Computed values

With r2SCAN, we obtain for Ho2SiO4S [Pbcm] (at 300 K) a cutoff frequency for 50% of the phonon heat transport of 57 cm⁻¹ and a cutoff frequency for 90% of the phonon heat transport of 213 cm⁻¹.
With r2SCAN, we obtain for SrTb2O4 [Pnma] (at 300 K) a cutoff frequency for 50% of the phonon heat transport of 58 cm⁻¹ and a cutoff frequency for 90% of the phonon heat transport of 145 cm⁻¹.
Calculations on ordered W0.25Mo0.75Te0.5S1.5 [P-6m2] (at 600 K) with r2SCAN+rVV10 yield a cutoff frequency for 50% of the phonon heat transport of 102 cm⁻¹ and a cutoff frequency for 90% of the phonon heat transport of 153 cm⁻¹.
Calculations on Sr4RuO6 [R-3c] (at 600 K) with r2SCAN yield a cutoff frequency for 50% of the phonon heat transport of 66 cm⁻¹ and a cutoff frequency for 90% of the phonon heat transport of 230 cm⁻¹.
Calculations on ScNbCo2Bi2 [Pmn21] (at 600 K) with r2SCAN yield a cutoff frequency for 50% of the phonon heat transport of 61 cm⁻¹ and a cutoff frequency for 90% of the phonon heat transport of 103 cm⁻¹.
With r2SCAN+rVV10, we obtain for CuGa2AsTe2 [I-4m2] (at 300 K) a cutoff frequency for 50% of the phonon heat transport of 43 cm⁻¹ and a cutoff frequency for 90% of the phonon heat transport of 92 cm⁻¹.
Calculations on cubic Ca3PCl3 (at 300 K) with r2SCAN+rVV10 yield a cutoff frequency for 50% of the phonon heat transport of 85 cm⁻¹ and a cutoff frequency for 90% of the phonon heat transport of 190 cm⁻¹.
Calculations on MgHgSi2P4 [I-4] (at 600 K) with r2SCAN yield a cutoff frequency for 50% of the phonon heat transport of 36 cm⁻¹ and a cutoff frequency for 90% of the phonon heat transport of 185 cm⁻¹.
Calculations on Ga3SiCN3 [Pm] (at 600 K) with r2SCAN yield a cutoff frequency for 50% of the phonon heat transport of 89 cm⁻¹ and a cutoff frequency for 90% of the phonon heat transport of 205 cm⁻¹.
With r2SCAN, we obtain for Al3O3N [Pnma] (at 600 K) a cutoff frequency for 50% of the phonon heat transport of 135 cm⁻¹ and a cutoff frequency for 90% of the phonon heat transport of 359 cm⁻¹.
Calculations on BiGaAl2S6 [C2/c] (at 300 K) with r2SCAN+rVV10 yield a cutoff frequency for 50% of the phonon heat transport of 38 cm⁻¹ and a cutoff frequency for 90% of the phonon heat transport of 158 cm⁻¹.
Calculations on Ba2NiFe10Sn2O22 [P-3m1] (at 600 K) with r2SCAN+U yield a cutoff frequency for 50% of the phonon heat transport of 60 cm⁻¹ and a cutoff frequency for 90% of the phonon heat transport of 228 cm⁻¹.